compound, case, method, remark, result
non-crystalline InGaZnO4, "Zn atom (bonded to 4 O; to 5 O without the defect; 2.20 Å from the defect) at an O vacancy (charge +2; the missing O was bonded to 1 In, 1 Ga and 2 Zn; nearest metals Zn at 2.2 Å, Zn at 2.4 Å, In at 2.4 Å, Ga at 3.0 Å and In at 3.6 Å)", HSE06 on r2SCAN geometries, such values missed their lab check; a learned potential made the glass; includes a lasting rearrangement of the glass, ⁶⁷Zn quadrupolar coupling constant C_Q 27.9 MHz
amorphous Ga-Zn-O with Ga:Zn = 1:1, "O atom (bonded to 2 Ga and 1 Zn; to 2 Ga without the defect; 3.22 Å from the defect) at an O vacancy holding two H (charge 0; as two H on metals; the missing O was bonded to 2 Ga and 2 Zn; nearest metals Ga at 1.9 Å, Zn at 2.3 Å, Zn at 2.7 Å, Zn at 3.0 Å and Ga at 3.0 Å)", r2SCAN, not checked against measurements; a learned potential made the glass; with the core hole its sign may differ, O 1s XPS binding energy shift (initial-state approximation) referenced to the mean of all O sites in the defect-free film 0.17 eV; defect-induced initial-state shift in the O 1s binding energy of the same atom 0.72 eV
pseudomorphic Co on Pt(100), -, r2SCAN+rVV10, "this method missed its lab check on wetting; the reference is hcp Co, though this method puts fcc lower", "ΔE_f (ML 1) per atom vs. unstrained bulk metal, negative for wetting -0.05 eV; change in surface energy on adding the first monolayer, relative to the bulk metal -0.10 J m-2"
"InMe3 adsorbed on Ir(111), with a quarter layer of O in fcc hollows (2×2)", "coverage 0.98 per nm², intact", r2SCAN+rVV10, "not checked against measurements; at best metastable, as a reacted form is lower in r2SCAN+rVV10", adsorbate binding energy E_b (more negative = stronger binding) -1.23 eV